DFT results

- GeS, sheet, +0.8% uniaxial strain in its plane, at right angles to a shortest lattice vector: PBEsol directionally averaged hole effective mass (harmonic mean) 0.198 mₑ, elastic strain energy 0.027 meV per atom, in-plane uniaxial stress (+ tensile, − compressive) 0.085 N/m